{"formula": "Ga2Al4As5P", "sg": "P3m1", "xc": "LDA (VWN)", "calculated electronic band gap [eV]": 0.91}
{"formula": "orthorhombic intermetallic HfIr6Sn", "sg": "Cmmm, no. 65", "case": "chemically ordered, Cmmm", "xc": "PBEsol", "volume per atom [Å3/atom]": 15.2}